Calculated properties

hexagonal Zr-Ir-Rh-Ga compound Zr3Ir2RhGa3(10-10) surface (space group P-62m), slab thickness = 6.2 Å
functional: HISS
electronic DOS in a window of about ±0.2 eV centered on the Fermi energy: 0.633 states/eV per atom

NbCu2 (space group I4/mmm), (100) surface, 8.1 Å film
functional: r2SCAN
electronic DOS in a window of about ±0.2 eV centered on the Fermi energy: 0.763 states/eV per atom

TiRh8 (space group I4/mmm)
functional: N12
electronic DOS in a window of about ±0.2 eV centered on the Fermi energy: 1.308 states/eV per atom

rhombohedral Ba2AgSi (barium silver silicide) (space group R3m), (11-20) surface, slab thickness = 4.6 Å
functional: PBEsol
remark: doubtful
electronic DOS in a window of about ±0.2 eV centered on the Fermi energy: 0.659 states/eV per atom

tetragonal Sc-Cu-In compound Sc2Cu2In(100) surface (space group P4/mbm), slab thickness = 14.3 Å
functional: r2SCAN
electronic DOS in a window of about ±0.2 eV centered on the Fermi energy: 0.806 states/eV per atom

tetragonal VHfTaC3 (vanadium hafnium tantalum carbide) (space group I4mm), (110) surface, slab thickness = 6.6 Å
functional: SOGGA
electronic DOS in a window of about ±0.2 eV centered on the Fermi energy: 0.363 states/eV per atom

cubic Te(001) surface (space group Pm-3m), slab thickness = 9.5 Å
functional: OFR2
remark: doubtful
electronic DOS in a window of about ±0.2 eV centered on the Fermi energy: 0.703 states/eV per atom

hexagonal TiTe2 (titanium telluride) (space group P63mc), two-dimensional crystal, number of layers: 4
functional: r2SCAN
electronic DOS in a window of about ±0.2 eV centered on the Fermi energy: 0.416 states/eV per atom

monoclinic RbCuTe3 (rubidium copper telluride) (space group C2/c), (001) surface, slab thickness = 15.4 Å
functional: LDA
electronic DOS in a window of about ±0.2 eV centered on the Fermi energy: 0.406 states/eV per atom

hexagonal MgRuAs (magnesium ruthenium arsenide) (space group P-62m), (10-10) surface, slab thickness = 5.8 Å
functional: rMS-RPBEl
electronic DOS in a window of about ±0.2 eV centered on the Fermi energy: 0.702 states/eV per atom

Zr-Ga-Al compound Zr6Ga2Al, (10-10) slab, ~13 Å thick, indexed on the ordered crystal's axes, outermost Ga replaced by In
functional: r2SCAN
electronic DOS in a window of about ±0.2 eV centered on the Fermi energy: 1.222 states/eV per atom

trigonal Hf4CN3(10-10) surface (space group P-3m1), slab thickness = 5.5 Å
functional: r2SCAN
electronic DOS in a window of about ±0.2 eV centered on the Fermi energy: 0.613 states/eV per atom

orthorhombic Zr-Ru-Pd compound Zr6Ru5Pd(001) surface (space group Immm), slab thickness = 20.7 Å
functional: WC
electronic DOS in a window of about ±0.2 eV centered on the Fermi energy: 0.656 states/eV per atom

tetragonal Zr2O (zirconium oxide) (space group P42/mnm), (001) surface, slab thickness = 8.1 Å
functional: r2SCAN+D3(BJ)-ATM
electronic DOS in a window of about ±0.2 eV centered on the Fermi energy: 0.831 states/eV per atom

tetragonal YCrO4 (yttrium chromium oxide) (space group I41/amd), (110) surface, slab thickness = 7.5 Å
functional: r2SCAN
electronic DOS in a window of about ±0.2 eV centered on the Fermi energy: 0.321 states/eV per atom
spin polarization near the Fermi level: 100 %
largest local spin magnetic moment μ_spin: 1.730 Bohr magnetons

tetragonal Ru2IrSi3 (ruthenium iridium silicide) (space group P4/mmm), (110) surface, slab thickness = 6.3 Å
functional: PBEsol
remark: doubtful
electronic DOS in a window of about ±0.2 eV centered on the Fermi energy: 0.408 states/eV per atom

W6Ni7 (space group R-3m), (10-11) surface, 12.1 Å film
functional: HSE06
electronic DOS in a window of about ±0.2 eV centered on the Fermi energy: 0.690 states/eV per atom

monoclinic Pt-Cu-Ga compound Pt4CuGa(110) surface (space group C2/m), slab thickness = 10.8 Å
functional: HSE06
electronic DOS in a window of about ±0.2 eV centered on the Fermi energy: 0.351 states/eV per atom

monoclinic Cu2Ru3O8 (copper ruthenium oxide) (space group C2/m), (100) surface, slab thickness = 9.4 Å
functional: LDA
electronic DOS in a window of about ±0.2 eV centered on the Fermi energy: 0.699 states/eV per atom
spin polarization near the Fermi level: -23.69 %
largest local spin magnetic moment μ_spin: 0.747 Bohr magnetons

tetragonal W-Mo compound W6Mo(101) surface (space group I4/mmm), slab thickness = 9.4 Å
functional: MS-PBEl
electronic DOS in a window of about ±0.2 eV centered on the Fermi energy: 0.758 states/eV per atom

tetragonal Sr-Mg-In compound Sr3MgIn2(110) surface (space group P4/mmm), slab thickness = 11.5 Å
functional: HSE06
remark: doubtful
electronic DOS in a window of about ±0.2 eV centered on the Fermi energy: 0.612 states/eV per atom

hexagonal Cr2MoVN4 (chromium molybdenum vanadium nitride) (space group P-6m2), (11-20) surface, slab thickness = 5.5 Å
functional: HSE06
electronic DOS in a window of about ±0.2 eV centered on the Fermi energy: 0.332 states/eV per atom

orthorhombic W-Mo-Co compound W2MoCo3(110) surface (space group Pmm2), slab thickness = 4.3 Å
functional: SOGGA
electronic DOS in a window of about ±0.2 eV centered on the Fermi energy: 1.145 states/eV per atom

MgLa2IrO6 (magnesium lanthanum iridium oxide), (010) slab, thickness ~8 Å, Se replacing the outermost O atoms
functional: r2SCAN
electronic DOS in a window of about ±0.2 eV centered on the Fermi energy: 0.147 states/eV per atom
spin polarization near the Fermi level: 99.54 %
largest local spin magnetic moment μ_spin: 0.307 Bohr magnetons